Calculated properties

Sc3AlN4 (Cmmm, no. 65) by PET-OMAD-S (machine-learned potential) => energy relative to the P21/m order 16.89 meV/atom